Computed values

* Pd2SbTe3 (P-3, No. 147), Bi replacing Sb (Bi_Sb), 1/6 substitution: LAK (remark: doubtful: it includes the strain energy of another functional's geometry) ΔE_sub 0.03 eV
* Cr2LaSi2C (P4/mmm, No. 123), Sb replacing Cr (Sb_Cr), 1/8 substitution: r2SCAN (remark: doubtful: it includes the strain energy of another functional's geometry) ΔE_sub 3.16 eV
* KHS (Cmcm, No. 63), Sb replacing S (Sb_S), 1/8 substitution: PBEsol ΔE_sub 3.13 eV
* SnTiZr2S8 (P2/m, No. 10), As replacing S (As_S) (site 2 of 4), 1/16 substitution: r²SCAN-L (remark: doubtful: it includes the strain energy of another functional's geometry) ΔE_sub 2.76 eV
* M-YTaO4 (C2/c), Mo substituting for Y, 1 in 8: r2SCAN ΔE_sub 7.30 eV
* ScLuLa2O6 (P-6m2, No. 187), Cl replacing O (Cl_O) (next to 3 Lu), 1/24 substitution: r²SCAN+D3(BJ)-ATM (remark: doubtful: the cell, or its vacuum, may be too small for this result) ΔE_sub 3.43 eV
* InHg2AgTe4 (I-42m, No. 121), Cd replacing Hg (Cd_Hg), 1/8 substitution: r2SCAN ΔE_sub -0.74 eV
* Sb2Se3, S replacing Se (S_Se) (site 1 of 2) in a sheet, 1/18 substitution: PBEsol ΔE_sub -0.11 eV